Compound & Space group & Functional & Maximum spin magnetic moment on a single atom [μB] \\
\hline
LiMnSb₂ & P4/nmm & GGA-PBEsol & 3.209 \\